Crystal & Space group & Method & Imaginary part of the interband dielectric function at 3 eV & Imaginary part of the interband dielectric function at 5 eV \\
\hline
Ba1 In4 Mg6 & P$\bar{6}$m2, No. 187 & DFT (r2SCAN) & 11 & 2.2 \\